Simulation summary

With DFT-LDA, we obtain for a (100)-oriented surface of tetragonal La2Sn2Sr (P4/mbm) (13.5 Å thin film) (remark: doubtful: it includes the strain energy of another functional's geometry) a surface energy of 1.1 J/m2.
With DFT-LDA, we obtain for the (010) surface of NiIn2 (Fddd) (9.4 Å film) (remark: doubtful: it includes the strain energy of another functional's geometry) a surface energy of 1.1 J/m2.
Calculations on a (100)-oriented surface of orthorhombic Mo2Ta3W (Cmmm) (4.6 Å thin film) with r2SCAN meta-GGA yield a surface energy of 2.8 J/m2.
With r2SCAN meta-GGA, we obtain for a (10-10)-oriented surface of hexagonal AuBi (P63/mmc) (7.9 Å thin film) a surface energy of 0.4 J/m2.
With DFT-LDA, we obtain for a (100)-oriented surface of monoclinic AsGeW (C2/m) (12.0 Å thin film) (remark: doubtful: it includes the strain energy of another functional's geometry) a surface energy of 1.8 J/m2.
With DFT (PBEsol), we obtain for a (001)-oriented surface of tetragonal CdSe (P42/mnm) (10.8 Å thin film) a surface energy of 0.4 J/m2.
With r²SCAN+SOC, we obtain for a (010)-oriented surface of orthorhombic Ag2Pd3Sn (Cmmm) (6.1 Å thin film) a surface energy of 1.3 J/m2.
Calculations on a (100)-oriented surface of tetragonal Nb2ScSi2 (P4/mbm) (13.7 Å thin film) with DFT (PBEsol) yield a surface energy of 2.8 J/m2.
With PET-MAD-S 1.6 (machine-learned potential), we obtain for the (11-20) surface of HfTiPd4Al2 (P-6m2) (10.6 Å film) a surface energy of 1.9 J/m2.
Calculations on a (100)-oriented surface of monoclinic Bi3Ca2In2 (C2/m) (8.1 Å thin film) with PET-OMAD-S (machine-learned potential) (remark: doubtful) yield a surface energy of 0.5 J/m2.
With HSE06 hybrid DFT, we obtain for a (11-20)-oriented surface of rhombohedral InSbSn (R3m) (4.2 Å thin film) (remark: doubtful: it includes the strain energy of another functional's geometry) a surface energy of 0.4 J/m2.
With r2SCAN meta-GGA, we obtain for a (110)-oriented surface of tetragonal AlPtY2 (P4/mmm) (5.0 Å thin film) a surface energy of 1.2 J/m2.
With MACE-MPA-0 (machine-learned potential), we obtain for a (11-20)-oriented surface of rhombohedral NaSSeY (R3m) (4.0 Å thin film) a surface energy of 0.6 J/m2.
Calculations on a (100)-oriented surface of tetragonal AlMg2NaSe4 (I-42m) (6.3 Å thin film) with BLYP+D3 (remark: doubtful: it includes the strain energy of another functional's geometry) yield a surface energy of 0.9 J/m2.
Calculations on a (100)-oriented surface of monoclinic Ag2Al6Ga (C2/m) (8.5 Å thin film) with PET-MAD-S 1.6 (machine-learned potential) (remark: doubtful) yield a surface energy of 1.1 J/m2.
With PET-OMat-S (machine-learned potential), we obtain for a (110)-oriented surface of orthorhombic CaCuLaNi (Amm2) (4.3 Å thin film) a surface energy of 0.7 J/m2.
Calculations on a (010)-oriented surface of orthorhombic Se3TaTl (Pnma) (7.2 Å thin film) with TM (remark: doubtful: it includes the strain energy of another functional's geometry) yield a surface energy of 0.3 J/m2.
Calculations on a (10-10)-oriented surface of trigonal CaCdCs2I6 (P-3m1) (21.4 Å thin film) with PET-OMat-S (machine-learned potential) yield a surface energy of 0.0 J/m2.
Calculations on a (11-20)-oriented surface of hexagonal AsSc2Te (P63/mmc) (9.8 Å thin film) with HSE06 hybrid DFT (remark: doubtful: it includes the strain energy of another functional's geometry) yield a surface energy of 1.1 J/m2.
With r2SCAN meta-GGA, we obtain for a (11-20)-oriented surface of rhombohedral BiSbSnZn (R3m) (4.5 Å thin film) a surface energy of 0.4 J/m2.
Calculations on a (100)-oriented surface of monoclinic ordered PbS0.2Te0.8 (C2/m) (12.9 Å thin film) with PET-MAD-S 1.6 (machine-learned potential) yield a surface energy of 0.3 J/m2.
With r2SCAN meta-GGA, we obtain for a (100)-oriented surface of tetragonal Al8Au (I4/mmm) (8.5 Å thin film) (remark: doubtful: it includes the strain energy of another functional's geometry) a surface energy of 1.1 J/m2.
With N12, we obtain for a (100)-oriented surface of monoclinic Al2Ga5Zn4 (C2/m) (10.4 Å thin film) (remark: doubtful: it includes the strain energy of another functional's geometry) a surface energy of 0.6 J/m2.
Calculations on a (110)-oriented surface of orthorhombic AgCa4CuN2 (Amm2) (7.1 Å thin film) with MACE-MPA-0 (machine-learned potential) yield a surface energy of 1.0 J/m2.
With PET-OMAD-S (machine-learned potential), we obtain for a (11-20)-oriented surface of trigonal N4Nb2WZr (P3m1) (7.4 Å thin film) a surface energy of 2.2 J/m2.
With MACE-MPA-0 (machine-learned potential), we obtain for a (110)-oriented surface of tetragonal Ag2Cu3 (P4/mmm) (7.9 Å thin film) a surface energy of 1.0 J/m2.
With vdW-DF3-opt2, we obtain for a (001)-oriented surface of orthorhombic La2Pd2Pt (Immm) (12.1 Å thin film) (remark: doubtful: it includes the strain energy of another functional's geometry) a surface energy of 1.5 J/m2.
Calculations on a (101)-oriented surface of tetragonal As2Rh2Sr (I4/mmm) (7.6 Å thin film) with SevenNet-l3i5 (machine-learned potential) yield a surface energy of 0.6 J/m2.
With HSE06 hybrid DFT, we obtain for a (100)-oriented surface of tetragonal CdSeTe2Zn2 (I-4m2) (10.7 Å thin film) a surface energy of 0.3 J/m2.
Calculations on a (100)-oriented surface of tetragonal Br4HK5 (I4/mmm) (9.2 Å thin film) with PET-OMat-S+D3(BJ) (machine-learned potential) yield a surface energy of 0.3 J/m2.
Calculations on a (101)-oriented surface of tetragonal ordered Ta0.8Nb0.2Mo (P4/mmm) (9.4 Å thin film) with optB88-vdW (remark: doubtful: it includes the strain energy of another functional's geometry) yield a surface energy of 3.4 J/m2.
With DFT-LDA, we obtain for a (001)-oriented surface of monoclinic AgCr2S4 (C2/m) (10.5 Å thin film) (remark: doubtful: it includes the strain energy of another functional's geometry) a surface energy of 0.9 J/m2.